tetragonal Zr₃Ir intermetallic (I4̄2m, No. 121), (100)-oriented surface, slab thickness = 13.3 Å by HISS (remark: doubtful: it includes the strain energy of another functional's geometry) → surface energy 2.10 J/m2
CaNiAsN (P4/nmm), (100) surface, 7.3 Å film by BEEF-vdW (remark: doubtful: it includes the strain energy of another functional's geometry) → surface energy 1.08 J/m2
monoclinic Ti₄MoBi intermetallic (C2/m, No. 12), (010)-oriented surface, slab thickness = 3.4 Å by DFT-PBEsol → surface energy 1.95 J/m2
hexagonal calcium zinc germanide (CaZnGe) (P6₃/mmc, No. 194), (112̄0)-oriented surface, slab thickness = 4.2 Å by DFT-PBEsol → surface energy 1.07 J/m2
(001) orthorhombic Au₂RbPSe₄ surface (I222, No. 23), slab thickness = 13.1 Å by DFT-HSE06 → surface energy 0.10 J/m2
tetragonal lead tin sulfide (Pb₄SnS₅) (I4/m, No. 87), (110)-oriented surface, slab thickness = 19.7 Å by WC (remark: doubtful: it includes the strain energy of another functional's geometry) → surface energy 0.43 J/m2
ZrMoO4 (Cmmm), (100) surface, 13.4 Å film by DFT (LDA) (remark: doubtful: it includes the strain energy of another functional's geometry) → surface energy 1.51 J/m2
monoclinic manganese tantalum oxide (Mn₂Ta₂O₇) (C2/m, No. 12), (010)-oriented surface, slab thickness = 8.9 Å by DFT-HSE06 (remark: not the ground state) → surface energy 0.61 J/m2
hexagonal cesium yttrium thallium selenide (CsY₂TlSe₄) (P6̄m2, No. 187), (112̄0)-oriented surface, slab thickness = 8.3 Å by optPBE-vdW (remark: doubtful: it includes the strain energy of another functional's geometry) → surface energy 0.58 J/m2
monoclinic Ag₅Cu intermetallic (Cm, No. 8), (010)-oriented surface, slab thickness = 5.6 Å by DFT-PBEsol → surface energy 1.23 J/m2
(100) tetragonal SnCs₂Cl₂At₂ surface (I4/mmm, No. 139), slab thickness = 13.9 Å by r²SCAN+D3(BJ)-ATM → surface energy 0.20 J/m2
orthorhombic Hf₃Mo₂Pd intermetallic (Cmmm, No. 65), (010)-oriented surface, slab thickness = 20.6 Å by DFT-PBEsol → surface energy 2.65 J/m2